Q: What does DFT (r2SCAN) give for a Zn atom (bonded to 3 O; 2.81 Å from the defect) at an O vacancy holding two H (charge +2; as one H on metal and a hydroxyl; the missing O was bonded to 2 Ga and 1 Zn; nearest metals Ga at 2.0 Å, Zn at 2.1 Å, Ga at 2.5 Å, Ga at 3.1 Å and In at 3.4 Å) in amorphous-phase InGaZnO4 (remark: such values missed their lab check; a learned potential made the glass)?
A: The ⁶⁷Zn NQCC (C_Q) is 51.9 MHz and the quadrupolar asymmetry is 0.29.